First-principles data

crystal & case & theory & remark & activation barrier with respect to the separately adsorbed reactants [eV] \\
\hline
the reaction Ru(acac)2(CO)2* + H* → Ru(acac)(CO)2* + Hacac* on Al-terminated RuAl(100) & Hacac: acetylacetone (enol), acac: acetylacetonate & r2SCAN+rVV10//rev-vdW-DF2 & the same calculation in rev-vdW-DF2 missed its lab check; the barrier may be too low, as DFT didn't follow the whole path; the barrier may be far too high, as the path may not begin at the reactant's lowest pose; only an estimate, as no saddle converged & 1.69 \\